DFT results

Crystal  Space group  Method  Result
I23 Bi12GeO20(100) on P63mc BeO(11-20)  -  r2SCAN+rVV10 with HSE06 band edges  valence offset (film less substrate) 1.04 eV; conduction offset (film less substrate) -5.33 eV
orthorhombic Zn$_{3}$Au$_{2}$CuHf$_{2}$Sc  Amm2  r²SCAN  field gradient Vzz (Hf) 11.0 ×10²¹ V/m²; field gradient's asymmetry (Hf) 0.06